Formula  Space group  Case  Functional  Remark  Result  lab value
4H-ZnS  P63mc  +1.6% biaxial strain in the (0001) plane, other dimensions held  HSE06@PBE  -  calculated lowest direct bandgap 3.265 eV  unstrained ZnS (4H, P63mc): band gap 3.85 eV
B2 LuMg  -  -  PBE+D3(BJ)  -  electronic DOS in a window of about ±0.2 eV centered on the Fermi energy 1.081 states/eV per atom; avg. Fermi velocity v$_F$ 3.739 10⁵ m/s  -
Nb$_2$CN  P3m1  (0001) plane strained biaxially by -1.5%  PBEsol  -  V/N 13.2 Å³ per atom  -
MgBiSbSe$_4$  C2/m  -  MACE-MPA-0+D3(BJ) (machine-learned potential)  -  modulus of rigidity (Hill average) 12.71 GPa; isotropic Young's modulus in the Voigt–Reuss–Hill (VRH) scheme 34.02 GPa; Poisson's ratio (Hill) 0.339; longitudinal wave velocity of the polycrystalline aggregate 2.925 km/s; transverse elastic wave velocity in the polycrystal 1.444 km/s; Debye temperature derived from elastic moduli 162.7 K  -
Ca$_2$ZrSnO$_6$  I4/m  at the lattice parameters of Ca$_2$ZrTiO$_6$  PBE  -  average nearest-neighbour interatomic distance 2.106 Å; avg. NN distance at the Sn site (6 neighbors) 2.029 Å  -
CdSbInS$_4$  I$\bar{4}$  -  PET-OMAD-S (machine-learned potential)  -  V/N 26.4 Å³ per atom  -
B$_6$N$_5$Sb  R32  -  rev-vdW-DF2  -  ΔE$_f$ -0.36 eV atom⁻¹  -
LiCuBr$_2$  -  ultrathin sheet, uniaxial ΔL/L$_0$ = +1% along the in-plane direction orthogonal to a shortest lattice vector  HSE06+D3(BJ)  doubtful: the reference from which the result counts may be unsound  ionization potential (IP) 6.75 eV  -